In experiments on BaCrO4 (Pnma), the band gap is 2.63 eV. With DFT-HSE06, we obtain for barite-type BaCrO₄ a calculated least direct gap of 4.41 eV.
With DFT-HSE06, we obtain for monoclinic CaSc₂Te₄ (C2/m) a calculated least direct gap of 1.54 eV and a calculated band gap with spin-orbit coupling of 0.91 eV.